Computed values

Ba4SbP (P4/mmm) was studied in GAM, where its computed band gap equals 0.00 eV. Within r²SCAN, ZrNi2In3 (P6/mmm) is found to have a mean atomic volume of 18.4 Å³/atom.